Calculated properties

## free-standing (001) slab of monoclinic (P21/c) Hf₀.₅Zr₀.₅O₂ with 6 cation layers, ordered in alternate Hf and Zr planes, surface peroxide formed by adding 1 O per face to a 27 Å² cell
r2SCAN+rVV10 results
remark: not checked against measurements
surface energy (mean of both faces, relative to the crystal and free O2 at 0 K): 1.91 J/m2
energy relative to the bulk monoclinic (P21/c) phase and free O2 at 0 K: 529.5 meV per cation
energy of the crystal that it was cut from relative to the bulk monoclinic (P21/c) phase: 0.4 meV per cation
energy change from the bare film (per O added as a peroxide, taking up O2, negative if favorable): -0.021 eV
magnitude of the difference between its faces' vacuum levels: 0.33 eV
change in ionisation energy from the bare film (from the bulk band edge, mean of both faces): 0.03 eV

## substrate-free HfO₂ film with a thickness of 8 cation layers, cut parallel to the (011) plane of the polar Pca21 crystal, polar axis c, positive face has 1 O swapped out for N and negative face gains an equal number of H⁺ per 37 Å² cell
r2SCAN+rVV10 results
remark: not checked against measurements
surface energy (mean of both faces, relative to the crystal and free NH3 and H2O at 0 K): 2.22 J/m2
energy relative to the bulk monoclinic (P21/c) phase and free NH3 and H2O at 0 K: 687.2 meV per cation
energy of the crystal that it was cut from relative to the bulk monoclinic (P21/c) phase: 44.8 meV per cation

## free-standing (101) slab of tetragonal (P42/nmc) ZrO₂ with 5 cation layers, indexed with a = 3.6 Å, b = 3.6 Å, c = 5.2 Å, coverage of 5 H₂O per 45 Å² on each surface
r2SCAN on r2SCAN+rVV10 geometries results
remark: the same calculation in r2SCAN+rVV10 missed its lab check
surface energy (mean of both faces, relative to the crystal and free H2O at 0 K): -0.55 J/m2
energy change from the bare film (per H2O taken up, negative if favorable): -1.016 eV